Computed values

Within BLYP, schreibersite (Fe3P) is found to have an E_f of -0.2 eV per atom. In the lab, Fe3P (I-4) shows a formation enthalpy of -39.1 kcal/mol (298 K).